First-principles data

Crystal, Symmetry, Case, Method, Remark, Result
a-Al2O3/a-InGaZnO4 stack, -, O atom (bonded to 3 Al at 1.78 to 1.89 Å; 2.9 Å from the defect's centre; 5.3 Å into the amorphous Al2O3 from the other interface) at an O vacancy with added Cl (charge +1; 5.2 Å into the amorphous Al2O3 from the interface) in a stack, PBEsol ΔSCF on HSE06 geometries, atoms' shifts narrowly missed their lab check; one small model of the interface, "O 1s core-level shift with respect to the mean binding energy in the interior of a-Al2O3 without the defect 0.72 eV; O 1s initial-state shift with respect to the average binding energy in the interior of the amorphous Al2O3 without the defect 0.77 eV; O 1s binding energy shift arising from final-state effects, relative to the average line inside the amorphous Al2O3 in the absence of the defect -0.05 eV"
SiO2 on Si(001) under 1.5% biaxial compression, -, O atom (bonded to 2 Si at 1.65 to 1.66 Å with an angle of 137°; 2.9 Å from the defect's centre; 0.4 Å into the Si from the interface) at a Si vacancy (charge +1; spin moment 1 μB; 2.1 Å into the Si from the interface) in a stack, r2SCAN ΔSCF on HSE06 geometries, atoms' shifts narrowly missed their lab check; one small model of the interface; the mean of any spin-split line; includes this model's interface dipole, O 1s core-level shift with respect to the mean binding energy in the interior of a-SiO2 without the defect -1.21 eV
amorphous InGaZnO_x (In/Ga/Zn molar ratio 1/3/6), -, hydroxyl's O at interstitial H (charge -1; with two electrons trapped on metals), r2SCAN ΔSCF, "a learned potential made the glass; without the cell's charged background, about 0.2 eV higher per unit of positive charge; some sites may ionize in a larger cell; some sites include a lasting rearrangement of the glass; most sites are probably less stable than at charge +1", "average O 1s binding energy shift of the 4 O atoms coordinated by 2 Zn, with respect to the O average in the defect-free film 0.44 eV; average O 1s binding energy shift of the 4 O atoms coordinated by 3 Zn, with respect to the O average in the defect-free film 0.88 eV"
amorphous In2O3, -, "O atom (neighbours In at 2.09 Å (which has 6 O), In at 2.16 Å (5 O), In at 2.19 Å (5 O), In at 2.26 Å (6 O)), defect-free, quenched sample 7", r2SCAN ΔSCF, not checked against measurements; a learned potential made the glass, core-electron binding energy shift ΔCEBE of O 1s from the O mean in the defect-free film 0.25 eV
bare Pt(111) surface, -, "O atom (in Cl3MoO; bonded to Mo) of the adsorbed product of the step MoOCl4 → MoOCl3* + Cl*, surface coverage 0.94 nm⁻²", PBEsol ΔSCF on r2SCAN+rVV10 geometries, not checked against measurements; the program warned about the relaxation's electronic state; the product may have lower forms, "BE(O 1s) + Φ(adsorbate-free surface) − BE(O 1s, O bonded to Mo in MoOCl4 gas) -2.95 eV"
HfO2-covered Si(001), -, O atom (bonded to 3 Hf at 2.01 to 2.25 Å; 0.4 Å from the defect's centre; 5.1 Å into the amorphous HfO2 from the interface) at an O vacancy (charge +2; 5.3 Å into the amorphous HfO2 from the interface) in a stack, r2SCAN ΔSCF on HSE06 geometries, atoms' shifts narrowly missed their lab check; one small model of the interface; includes a wider rearrangement of the stack; atoms move off their sites; the defect has rebonded away from its first site; not converged with the cell's size, O 1s BE shift vs. the same atom without the defect 0.72 eV
bare Ir(111) surface, -, "O atom (bonded to H and Si, and to Ir of the surface) of intact adsorbed SiMe3(OH), surface coverage 0.98 nm⁻²", RPBE ΔSCF on r2SCAN+rVV10 geometries, not checked against measurements, "core-level O 1s binding-energy shift (relative to O bonded to H and Si in gaseous SiMe3(OH), after adding the adsorbate-free surface's work function) -0.55 eV"
amorphous oxide of In and Zn in the atomic ratio 2:1, -, "O atom (neighbours Zn at 1.89 Å (which has 4 O), In at 2.12 Å (5 O), Zn at 2.13 Å (5 O), In at 2.32 Å (6 O)), pristine, quenched model 7", r2SCAN ΔSCF, not checked against measurements; a learned potential made the glass, core-electron binding energy shift ΔCEBE of O 1s from the O mean in the defect-free film 0.34 eV
a-ZrO2/a-Al2O3 stack, -, O atom (bonded to 3 Zr at 2.01 to 2.17 Å; 2.4 Å from the defect's centre; 1.5 Å into the amorphous ZrO2 from the interface) at an O vacancy (charge -1; spin moment 1 μB; 0.1 Å into the amorphous Al2O3 from the interface) in a stack, r2SCAN ΔSCF on HSE06 geometries, atoms' shifts narrowly missed their lab check; one small model of the interface; the mean of any spin-split line, O 1s core-level shift with respect to the mean binding energy in the interior of a-ZrO2 without the defect -0.58 eV
amorphous In-Ga-Zn oxide (In:Ga:Zn = 1:3:2), -, "O atom (neighbours Ga at 1.79 Å (which has 4 O), Ga at 1.86 Å (4 O), Ga at 2.02 Å (5 O)), defect-free, quenched sample 6", LAK ΔSCF on r2SCAN geometries, not checked against measurements; a learned potential made the glass, core-electron binding energy shift ΔCEBE of O 1s from the O mean in the defect-free film 0.36 eV
HfO2/SiO2 on Si(001), -, O atom (bonded to 1 Si at 1.62 Å and 1 Sb at 2.01 Å with an angle of 148°; bonded to the added Sb; 0.1 Å into the amorphous SiO2 from the Si/SiO2 interface at the channel's upper face) at a Si dangling bond (backed by two Si and one O) with Sb in place of the Si (charge 0; 0.3 Å into the Si from the Si/SiO2 interface at the channel's upper face) in a stack, r2SCAN ΔSCF on HSE06 geometries, atoms' shifts narrowly missed their lab check; one small model of the interface, O 1s BE shift vs. the same atom without the defect -0.91 eV
amorphous oxide of Ga and Zn in the atomic ratio 1:2, -, "O atom (neighbours Ga at 1.85 Å (which has 4 O), Ga at 1.92 Å (4 O), Ga at 2.00 Å (4 O); 2.51 Å from the defect) at interstitial H (charge -1; as H on metal; nearest metals Zn at 1.7 Å, Ga at 1.8 Å, Ga at 2.7 Å, Zn at 2.8 Å and Zn at 3.0 Å)", HSE06 ΔSCF on r2SCAN geometries, "not checked against measurements; a learned potential made the glass; usually not the lowest form at this charge; includes a lasting rearrangement of the glass; without the cell's charged background, about 0.2 eV higher per unit of positive charge", core-electron binding energy shift ΔCEBE of O 1s from the O mean in the defect-free film 0.62 eV
Al2O3-covered Si(001), -, O atom (bonded to 1 H at 0.98 Å and 2 Al at 1.86 to 1.93 Å; bonded to the added H; 2.3 Å into the amorphous Al2O3 from the interface) at an O vacancy with added 2 H (charge +2; 1.0 Å into the amorphous Al2O3 from the interface) in a stack, r2SCAN ΔSCF on HSE06 geometries, atoms' shifts narrowly missed their lab check; one small model of the interface; includes a wider rearrangement of the stack; the passivant doesn't stay bonded at the defect, O 1s core-level shift with respect to the mean binding energy in the interior of a-Al2O3 without the defect 2.05 eV
"orthorhombic Hf0.5Zr0.5O2 thin film between (111)-oriented TiN electrodes, with 5.6 additional oxygen atoms per square nanometer", -, O atom (bonded to 2 Hf at 2.10 to 2.29 Å and 3 Ti at 2.14 to 2.40 Å; 3.3 Å from the defect's centre; 1.5 Å outside the electrode's outer plane that the polarization points towards) at F on O's site (3.8 Å into the orthorhombic Hf0.5Zr0.5O2 from the electrode's outer plane that the polarization points towards) in a stack, r2SCAN ΔSCF, atoms' shifts narrowly missed their lab check; one small model of the interface; the oxide has a head-to-head domain wall; the shift's zero is unsure by a few tenths of an eV, O 1s core-level shift vs. the average line 3–5.5 Å from the metal in pristine orthorhombic Hf0.5Zr0.5O2 0.22 eV
monoclinic HfO2, P2_1/c, "scandium–sulfur defect pair (ScHf–SO), charge +1, on the O site with 3 Hf at 2.04 to 2.14 Å, atom: O with 1 S at 1.70 Å, 2 Hf at 2.14 to 2.22 Å and 1 Sc at 2.27 Å, 1.7 Å from the defect", PBEsol ΔSCF on r2SCAN geometries, such values missed their lab check, O 1s binding energy shift with respect to the corresponding site in the pristine bulk 2.07 eV; O 1s core-level binding energy shift relative to the average over O sites in the perfect crystal 1.83 eV
monoclinic ZrO2, P21/c, "Ga on Zr's site next to Ga on Zr's site, charge -2, atom: O with 1 Ga at 1.96 Å and 2 Zr at 2.14 to 2.17 Å, 2.0 Å from the defect", PBEsol ΔSCF on r2SCAN geometries, such values missed their lab check, O 1s binding energy shift with respect to the corresponding site in the pristine bulk -0.77 eV; O 1s core-level binding energy shift relative to the average over O sites in the perfect crystal -0.54 eV
(110) surface of molybdenum with a 2×1 superstructure of oxygen in threefold hollows at half-monolayer coverage, -, "O atom (bonded to C and Si; one of 2 alike) of intact adsorbed Si(OEt)4, surface coverage 0.89 nm⁻²", RPBE ΔSCF on r2SCAN+rVV10 geometries, "not checked against measurements; at best metastable, as a reacted form is lower; the hole is probably overscreened in this small cell", "core-level O 1s binding-energy shift (relative to O bonded to C and Si in gaseous Si(OEt)4, after adding the adsorbate-free surface's work function) 0.16 eV"
"hydroxylated hexagonal La2O3(0001), with 10.0 OH per nm²", -, "surface O atom (bonded to H and La, and to Hf of the adsorbate; donating an H bond to O; 0.2 Å above the adsorbate-free surface's top heavy atom) beside the adsorbed product of the step O-Hf(C5H5)(NMe2)2* + H2O → O-Hf(C5H5)(NMe2)(OH)* + HNMe2 (earlier: HfCp(NMe2)3 binds at O-H and loses NMe2 as HNMe2), coverage 0.83 per nm²", PBEsol ΔSCF on r2SCAN+rVV10 geometries, "its lab check passed, but had no case like this; one of several forms of this termination; the surface is metastable, as it has a lower form; the substrate's O line converged slowly; the product may have lower forms; a little less sure, as it converged slowly", O 1s binding energy shift relative to the substrate peak 2.13 eV
"amorphous Si2N2O with 1.7 NH2, 3.4 OH and 3.4 NH per nm²", -, "O atom (in CH3O3S, which has no bond to the surface; bonded to S; accepting an H bond from N, accepting an H bond from O; one of 3 alike) of reacted MeSO3H (split into CH3O3S (with no bond to the surface) and H (on N)), coverage 0.85 per nm²", HSE06 ΔSCF on r2SCAN+rVV10 geometries, "not checked against measurements; one small patch, and a learned potential made the glass; the surface is metastable, as it has a lower form; other products may be lower", O 1s XPS chemical shift from O bound to S in gas-phase methanesulfonic acid (MSA) -2.29 eV
a-Al2O3/a-InGa3Zn2O8 stack, -, O atom (bonded to 2 Al at 1.76 to 1.78 Å and 1 Ga at 1.85 Å; 2.0 Å from the defect's centre; 0.5 Å into the amorphous Al2O3 from the interface) at an O vacancy (charge +2; 1.9 Å into the amorphous Al2O3 from the interface) in a stack, PBEsol ΔSCF on HSE06 geometries, atoms' shifts narrowly missed their lab check; one small model of the interface, "O 1s BE shift vs. the same atom without the defect 0.91 eV; O 1s chemical shift due to initial-state effects, relative to the same atom in the defect-free system 0.92 eV; final-state contribution to the O 1s core-level shift relative to the same atom without the defect -0.01 eV"
amorphous oxide of In and Zn in the atomic ratio 1:2, -, "O atom (of a hydroxyl; neighbours Zn at 1.99 Å (which has 4 O), In at 2.23 Å (6 O), In at 2.35 Å (5 O); H at 0.980 Å; 0.98 Å from the defect) at interstitial H (charge -1; as a hydroxyl; nearest metals Zn at 2.2 Å, Zn at 2.2 Å, Zn at 2.6 Å, In at 2.7 Å and In at 2.9 Å)", r2SCAN ΔSCF, "a learned potential made the glass; it may ionize in a larger cell; metals trap two of the electrons, and in HSE06 such forms are almost never as stable as charge +1; without the cell's charged background, about 0.2 eV higher per unit of positive charge", core-electron binding energy shift ΔCEBE of O 1s from the O mean in the defect-free film 1.51 eV
rhombohedral perovskite LaAlO3, -, "vacancy–silicon defect pair (VO–SiAl), charge +1, atom: O with 1 Si at 1.83 Å, 1 Al at 1.99 Å and 4 La at 2.58 to 2.80 Å, 1.8 Å from the defect", r2SCAN ΔSCF, such values missed their lab check, "O 1s XPS chemical shift relative to the defect-free host 0.38 eV; initial-state component of the oxygen 1s XPS chemical shift, referenced to the defect-free host 0.62 eV; final-state relaxation contribution to the O 1s BE shift from the perfect-lattice value -0.24 eV"
amorphous oxide of In and Ga in the atomic ratio 3:1, -, "O atom (of a hydroxyl; neighbours Ga at 1.95 Å (which has 3 O), In at 2.16 Å (5 O); H at 1.015 Å; 1.02 Å from the defect) at interstitial H (charge -1; as a hydroxyl; nearest metals Ga at 2.3 Å, In at 2.4 Å, Ga at 2.6 Å, In at 2.6 Å and In at 3.4 Å)", r2SCAN ΔSCF, "a learned potential made the glass; it may ionize in a larger cell; metals trap two of the electrons, and in HSE06 such forms are almost never as stable as charge +1; without the cell's charged background, about 0.2 eV higher per unit of positive charge", core-electron binding energy shift ΔCEBE of O 1s from the O mean in the defect-free film 0.39 eV
amorphous Ga-Zn oxide (Ga:Zn = 5:1), -, "O atom (neighbours Ga at 1.81 Å (which has 4 O), Ga at 1.88 Å (4 O), Ga at 1.88 Å (5 O)), defect-free, quenched sample 5", r2SCAN ΔSCF, not checked against measurements; a learned potential made the glass, core-electron binding energy shift ΔCEBE of O 1s from the O mean in the defect-free film 0.17 eV